Computed values

Calculations on the reaction O-H* + Ru(EtCp)2 → O-Ru(EtCp)* + EtCpH (Ru(EtCp)2 = bis(ethylcyclopentadienyl)ruthenium) at a full inhibitor layer of CF3COOH (bound by CF3COOH + OH* → C2O2F3* + H2O; 3.4 per nm²), less one molecule per cell, on amorphous SiO₂ with 4.1 OH per 100 Å² of surface (1.45 nm² of surface per supercell) with r2SCAN+rVV10 (remark: an unconfirmed saddle; one patch of a glass that a learned potential made; the slab has a lower form) yield an atoms-in-molecules (AIM) charge of the reacting O atom at the transition state of -1.46 e, an atoms-in-molecules (AIM) charge of the reacting H atom at the transition state of 0.42 e, an atoms-in-molecules (AIM) charge of the reacting Ru atom at the transition state of 0.78 e and an atoms-in-molecules (AIM) charge of the reacting C atom at the transition state of -0.18 e. Calculations on an O atom (bonded to 3 In and 1 Ga; 3.89 Å from the defect) at interstitial H (charge +1; as a hydroxyl; nearest metals In at 2.6 Å, In at 2.7 Å, In at 2.7 Å, In at 3.0 Å and Ga at 3.0 Å) in amorphous In-Ga oxide (In:Ga = 1:1) with r2SCAN (remark: not checked against measurements; a learned potential made the glass; includes a lasting rearrangement of the glass; without the cell's charged background, about 0.2 eV higher per unit of positive charge; with the core hole its sign may differ) yield an O 1s binding energy shift in the initial-state approximation, relative to the O mean in the pristine film of 0.19 eV and an initial-state O 1s core-level binding energy shift relative to the same atom in the defect-free structure of 0.15 eV. With r2SCAN+rVV10//rev-vdW-DF2, we obtain for the reaction Al(EtCp)Cl2* → AlCl2* + (EtCp)* on Al/Ni-terminated NiAl(110) (remark: the same calculation in rev-vdW-DF2 missed its lab check; the saddle has no imaginary mode on a rigid slab) a transition-state energy relative to the adsorbed reactant of 0.19 eV and an ETS relative to the gas-phase reactant of -1.57 eV. Calculations on the reaction [C5HF6O2]* + Mo(CO)6 → [C5HF6O2]Mo(CO)5* + CO at a full inhibitor layer of hexafluoroacetylacetone (enol) (bound by Hhfac + NH2* → C5HO2F6* + NH3; 1.7 per nm²) on amorphous Si3N4 with 4.3 NH2 and 4.3 NH per nm² (1.16 nm² cell) with r2SCAN+rVV10 (remark: one patch of a glass that a learned potential made; the slab has a lower form) yield an atoms-in-molecules (AIM) charge of the reacting O atom at the transition state of -1.15 e, an atoms-in-molecules (AIM) charge of the reacting Mo atom at the transition state of 1.45 e and an atoms-in-molecules (AIM) charge of the reacting C atom at the transition state of 1.13 e. With r2SCAN + spin-orbit coupling, we obtain for Sc₃PbB (space group Pm-3m, No. 221) (cell and coordinates from the r²SCAN meta-GGA) an average Fermi velocity of 2.55 ×10⁵ m/s. Calculations on gaseous InH3(OMe2) (name: (dimethyl ether)trihydridoindium) with ωB97M-V without VV10//ωB97X-D3(BJ) yield a dipole moment of 3.79 D. Calculations on an O atom (bonded to 2 Ga and 1 Zn; 3.00 Å from the defect) at an O vacancy holding two H (charge +2; as one H on metal and a hydroxyl; the missing O was bonded to 2 Ga and 1 Zn; nearest metals Ga at 1.7 Å, Ga at 1.9 Å, In at 4.0 Å, Ga at 4.0 Å and Zn at 4.2 Å) in low-density a-InGaZnO₄ model with ρ = 5.24 g·cm⁻³ with r2SCAN (remark: such values missed their lab check; a learned potential made the glass) yield a ¹⁷O NMR quadrupolar coupling parameter C_Q of 4.71 MHz and an EFG tensor asymmetry of 0.49. Calculations on the (10-10) surface of Ti5Si3 (space group P63/mcm) (outer planes as cut: Ti2/Ti2/Ti2Si2/Ti2 at depths of 0.0/0.5/2.2/3.8 Å) with r2SCAN+rVV10//rev-vdW-DF2 (remark: not checked against measurements) yield a work function Φ of 4.00 eV. As measured, Ti5Si3 (P63/mcm) has a work function of 3.71 eV. With ωB97M-V//ωB97X-D3(BJ), we obtain for gaseous CoCl2(NCMe)⁺ (cation of: (acetonitrile)dichlorocobalt) a ground-state 2S + 1 value of 5. Calculations on the reaction Mo(NMe2)3* + H2 → MoH(NMe2)2* + HNMe2 on amorphous Al₂O₃ (7.2 OH per nm²) with Mo(NMe2)4 chemisorbed at a surface O-H site as O-Mo(NMe2)3* after loss of one dimethylamine molecule (1.11 nm² of surface per supercell) with HSE06-D3(BJ)//r2SCAN+rVV10 (remark: not checked against measurements; a spin crossing wasn't calculated; a structure isn't fully relaxed; one patch of a glass that a learned potential made; the path was followed in a higher electronic state; the precursor's own reaction is doubtful; the slab has a lower form) yield a transition-state energy referenced to the reactants at infinite separation of 0.65 eV and a largest Ea from a path minimum of 0.56 eV. Calculations on a C dangling bond (backed by three Si) near the interface of Al2O3 on 4H-SiC(0001) (1.0 Å into the 4H-SiC from interface 2, the C face, (000-1), of 4H-SiC against Al2O3, total charge +1, reaction: among the atoms of C-H + H in a bond of the channel, a step that breaks C-Si, C-H and Si-H and forms C-H, C-Si and O-Al) with HSE06 + transition-state theory with a kT/h prefactor (remark: one path at one site in one model; a more direct path may be much lower; this method missed its lab check) yield a log10 of the ZPE-corrected forward rate constant in s⁻¹ at 125 °C of 1.0, a log10 of the ZPE-corrected forward rate constant in s⁻¹ at 400 °C of 6.1, a log10 k_−1 (k_−1 in s⁻¹, reverse step, ZPE-corrected) at 125 °C of 6.7 and a log10 k_−1 (k_−1 in s⁻¹, reverse step, ZPE-corrected) at 400 °C of 9.5. With PBEsol, we obtain for wurtzite-type AlN with neodymium substituted on 25% of the cation sites (cell and ions relaxed to zero stress, one Al₃₆Nd₁₂N₄₈ SQS cell, single ferroelectric domain) (remark: not checked against measurements) a C11 of 247 GPa, a C12 of 118 GPa, a C13 of 105 GPa, a C33 of 256 GPa and a C44 of 67 GPa. With PBE0-D3(BJ)//ωB97X-D3(BJ), we obtain for the gas-phase dissociation PHCl → PCl + H (remark: not checked against measurements) a bond dissociation energy at 0 K of 2.96 eV. With r2SCAN+rVV10//rev-vdW-DF2, we obtain for SiHBr₂* → SiHBr* + Br* on the Si-terminated (10-11) surface of hexagonal MoSi₂ (remark: not checked against measurements; the surface itself rearranges) a reaction energy at infinite separation of the adsorbed species of -0.81 eV. With LDA, we obtain for the 8-formula-unit perovskite SrHfO₃ cell containing 1 Al and 1 Nb in place of Hf atoms (minimum-energy configuration among those sampled, fully optimized, P-1 symmetry, a ≤ b ≤ c in pseudocubic notation) (remark: not checked against measurements) a unit-cell dimension a of 3.989 Å, a lattice constant b of 3.991 Å, a unit-cell edge length c of 3.998 Å, a V_cell/Z of 63.66 Å^3, an avg. ∠M–X–M (X = anion linking MX₆ octahedra) of 160.5 deg and a maximum angular distortion of the unit cell from 90° of 0.1 deg. With HSE06 ΔSCF on r2SCAN geometries, we obtain for a Zn atom (neighbours O at 1.90, 1.90, 2.04 and 2.19 Å; nearest metal Ga at 2.82 Å; 2.99 Å from the defect) at interstitial H (charge +1; as a hydroxyl; nearest metals Zn at 2.5 Å, Zn at 2.5 Å, In at 2.7 Å, Ga at 2.9 Å and Zn at 3.0 Å) in amorphous In-Ga-Zn-O (In:Ga:Zn = 1:3:6) (remark: not checked against measurements; a learned potential made the glass; the structure isn't a minimum in HSE06; without the cell's charged background, about 0.2 eV higher per unit of positive charge) a Zn 2p core-level binding energy shift relative to the Zn average in the defect-free film of 0.31 eV. With ωB97M-V//ωB97X-D3(BJ), we obtain for gaseous OPh⁺ (cation of: phenoxyl radical) a ground-state 2S + 1 value of 1. Calculations on the decomposition of adsorbed CHCHC to adsorbed C₂H₂ and adsorbed atomic carbon over the Mo/N-terminated (001) surface of β-Mo₂N with RPBE//rev-vdW-DF2 (remark: the surface itself rearranges) yield a transition-state energy relative to the adsorbed reactant of 0.68 eV. With HSE06 (relaxed in HSE06), we obtain for Cl-doped amorphous In-Ga-O (one Cl_O, In:Ga = 2:1) (averaged over sites) (remark: a learned potential made the glass; not checked against measurements; some sites trap no further electrons; some of its traps are shallow in r2SCAN, and may ionise in a larger cell) a (+/-) transition level below the conduction band of -0.96 eV. Calculations on phosphorus on the oxygen site in ZnO (q = -1, n_def = 1 × 10²⁰ cm⁻³, no scattering by free carriers) with r2SCAN + T-matrix and Boltzmann transport (remark: this method missed its lab check on dopants that give free carriers; the change in the bonds probably reaches beyond the atoms calculated; the longest shear waves are probably too slow) yield an average defect scattering rate of 0.5 THz phonons from mass contrast alone of 0.00063 ns⁻¹ and an average defect scattering rate of 1 THz phonons from mass contrast alone of 0.0092 ns⁻¹. Calculations on SrTiO₃ perovskite ((001) film coherently strained to SrRuO₃, space group Cc) with PBEsol (remark: not checked against measurements; its symmetry isn't settled) yield a strain-induced energy change ΔE from the zero-stress state of -0.1 meV per formula unit, an average in-plane stress (tensile positive) of 0.3 GPa and a biaxial strain ε (ε > 0 for tension) of 0.19 %. With transition-state theory on rev-vdW-DF2 on r2SCAN+rVV10 geometries, we obtain for one He atom in hydrogen-containing amorphous carbon (36 at.% H, cell formula C₉₆H₅₄) (remark: not checked against measurements; the glass is a bond-switching model; uncertain by an order of magnitude or more; a real film may be far more permeable) a median log10 gas permeability over 5 cells (mol·m⁻¹·s⁻¹·Pa⁻¹, dilute limit, 25 °C) of -22.5, a median log10 gas permeability over 5 cells (mol·m⁻¹·s⁻¹·Pa⁻¹, dilute limit, 200 °C) of -19.1 and a median log10 gas permeability over 5 cells (mol·m⁻¹·s⁻¹·Pa⁻¹, dilute limit, 400 °C) of -17.3. With harmonic transition-state theory on optB88-vdW//rev-vdW-DF2, we obtain for the reaction Mo(N(CH3)2)4* → Mo(N(CH3)2)3* + N(CH3)2* on Mo(110) precovered with 11.4 O per nm² (1.75 nm² cell) (remark: the same calculation in rev-vdW-DF2 missed its lab check on clean surfaces' barriers; the layer has a lower arrangement that the search missed; the saddle has no imaginary mode on a rigid slab; the layer rearranges into a higher form than its reference, and a lower one may exist; getting through the layer probably has a higher barrier; may be too fast, as any rise to the separated fragments isn't counted) a base-10 logarithm of the reaction probability per incident gas molecule at 300 °C, if not blocked by the layer of 0.0. Calculations on one H2 molecule in amorphous AlN (at one cell's bottleneck, in a ring of 3 Al and 3 N atoms, centred 1.63 Å from the nearest atom of the undisturbed glass, closest contact H to N 1.67 Å, at the transition state) with r2SCAN+rVV10 (remark: a learned potential made the glass; for the intact gas, which may also react with the glass) yield an atoms-in-molecules (AIM) net molecular charge of -0.21 e, a bond length of the molecule of 0.750 Å, a maximum displacement d_max of any glass atom of 0.19 Å and an E_strain (glass) of 0.86 eV.